DFT results

r²SCAN+rVV10 gives the (100) surface of La6SiP4 [Cmcm, #63] (La6SiP4-terminated, with La6SiP4 beneath) a displacement of surface silicon atoms away from the middle of the slab of -0.57 Å and a displacement of surface phosphorus atoms away from the middle of the slab of -0.08 Å.